Calculated properties

rev-vdW-DF2 gives the step Al(C2H5)3* → Al(C2H5)2* + C2H5* on the (110) surface of NiAl, Al/Ni-terminated, precovered with 1.2 iPr-dad per nm² (1.64 nm² cell, iPr-dad: 1,4-diisopropyl-1,4-diazabutadiene) (remark: this method missed its lab check on clean surfaces' barriers; no saddle, and the path may rise further) an activation energy along the proposed path, from the adsorbed reactant of 0.13 eV and an E_max of the proposed path vs. gas-phase reactant of -1.06 eV.